Simulation summary

crystal; space group; method; remark; magnetic moment per atom [μB/atom]
BiCuVO6; P21/m; r²SCAN+rVV10; -; 0.00
calcium copper sulfide (Ca2Cu2S3); P6_3/mmc, no. 194; r2SCAN meta-GGA; -; 0.00
Mn5Si3-type Zr5Si3; P63/mcm; r2SCAN meta-GGA; -; 0.00
α-BeCl2; Ibam, no. 72; r2SCAN meta-GGA; -; 0.00
Zr3TaRe6Zn2 intermetallic; P3m1, no. 156; r2SCAN meta-GGA; -; 0.00
Ag2TeS3; Cc; r²SCAN+rVV10; -; 0.00
ErZrSbO5; P21/c; r2SCAN meta-GGA; 4f moments left out; 0.00
GeIrO3; R-3, no. 148; r2SCAN meta-GGA; the magnetic order is undecided; 0.20
LiAlC2N4; Pbcn, no. 60; r2SCAN meta-GGA; -; 0.00
Rb4WS5; P21; r2SCAN meta-GGA; -; 0.00
Co5Ga8; I-43m; DFT-LDA; -; 0.00
Al10Ge2O19; Cmc2_1, no. 36; r2SCAN meta-GGA; -; 0.00
ZrFeAl4 intermetallic; Cmme, no. 67; r2SCAN meta-GGA; -; 0.00
Ba2GaO3; P63mc; r2SCAN meta-GGA; -; 0.00
cobalt fluoride (CoF2); P-31m, no. 162; HSE06 hybrid DFT; -; 0.33
barium titanium nitride (Ba3TiN3); P6_3/m, no. 176; r2SCAN meta-GGA; the magnetic order is undecided; 0.08
C6H2O2N4Se9S2; C2; HSE06+D3; -; 0.00
AlHgSiSb3; P4/nmm, no. 129; r²SCAN+rVV10; -; 0.00
MgHf2Ta2N6H2; R-3m; r2SCAN meta-GGA; -; 0.00
neodymium copper titanium oxide (Nd2CuTiO6); P2_1/c, no. 14; r2SCAN meta-GGA; 4f moments left out; 0.00
lanthanum cobalt oxide (La2Co3O7); P2_1, no. 4; r2SCAN meta-GGA; the magnetic order is undecided; 0.00
cobalt titanium tungsten nitride (CoTi2WN5); C2/m, no. 12; r2SCAN meta-GGA; -; 0.00
LaPdBi intermetallic; F-43m, no. 216; r2SCAN meta-GGA; -; 0.00
strontium molybdenum oxide (SrMo2O7); P1, no. 1; r2SCAN meta-GGA; -; 0.00
CsCl-type RuSi; Pm-3m; DFT-LDA; -; 0.00
lanthanum molybdenum oxide (La2MoO6); I-42m, no. 121; SCAN; -; 0.00
indium bismuth selenide (In5BiSe); P2_1/m, no. 11; r²SCAN+rVV10; -; 0.00
strontium molybdenum selenide (SrMo6Se6); P-1, no. 2; r²SCAN+rVV10; -; 0.00
BaLaMn2O5; P4/nmm; r²SCAN+U; -; 0.00
lithium silver vanadium oxide (LiAg2VO4); C222_1, no. 20; r2SCAN meta-GGA; -; 0.00
SnLaSbO6; P312, no. 149; r²SCAN+rVV10; -; 0.00
CuBi3; Pnma; r²SCAN+rVV10; -; 0.00